According to r2SCAN, LiH2AsO4 [Pna21] has a density of states effective mass for electrons of 0.59 m₀, a conduction-band effective DOS at 300 K of 1.1e+19 per cm³, an energy offset of the second conduction band from the first of 1.51 eV, a hole eff. mass of 17 m₀, a hole density-of-states effective mass of 15 m₀ and an effective density of states in the valence band at 300 K of 1.5e+21 per cm³.
At the r2SCAN level, Ti3IrCu2 [Cmmm] shows an average volume per atom of 14 Å^3/atom.
At the r2SCAN level, BaIr2GaGe [P4/nmm] shows a n(Ga 4p) per atom summed over filled states of 2.0, a centroid of the occupied Ga 4p PDOS (EF = 0) of -3.83 eV, a n(Ge 4s) per atom summed over filled states of 1.5, a centroid of the occupied Ge 4s PDOS (EF = 0) of -9.26 eV, a n(Ge 4p) per atom summed over filled states of 3.0 and a centroid of the occupied Ge 4p PDOS (EF = 0) of -3.84 eV.
According to r2SCAN, Y2MgAu2 [P4/mbm] has a B0 of 81 GPa.
At the r2SCAN level, RbYbO2 [R-3m] shows a n(O 2p) per atom summed over filled states of 5.0 and an occupied O 2p band centre relative to the VBM of -2.28 eV.
According to r2SCAN, NbRh [Amm2] has a maximum ρλ over the transport axes of 35.0 ×10⁻¹⁶ Ω m².
At the r2SCAN level, LaYPtAu [Amm2] shows an average La Bader charge of 1.50 e, an average Y Bader charge of 1.74 e, an average Pt Bader charge of -1.75 e and an average Au Bader charge of -1.49 e.
At the r2SCAN+U+rVV10 level, C7H9CoNO7 [P-1] shows an electron effective mass at 26° from the normal to the bc plane of 6.0 m₀ and an effective electron mass along a direction 14° from [010] of 12 m₀.
According to r2SCAN, Co3Ni [Pmmn] has an elastic constant C44 of 96.4 GPa, an elastic constant C55 of 96.7 GPa and an elastic constant C66 of 103 GPa.
At the r2SCAN level, YNpAs2 [P4/mmm] shows a n(Y 4d) per atom summed over filled states of 1.9, a n(Np 6d) per atom summed over filled states of 2.3, a n(Np 5f) per atom summed over filled states of 4.1, a centroid of the occupied Np 5f PDOS (EF = 0) of -0.75 eV, a n(As 4s) per atom summed over filled states of 1.5 and a centroid of the occupied As 4s PDOS (EF = 0) of -10.40 eV.
At the r2SCAN level, Sr2AgGa3Al4 [P-4m2] shows a B0 of 62 GPa.
At the r2SCAN level, LaSc5In3 [P-62m] shows an average volume per atom of 25 Å^3/atom.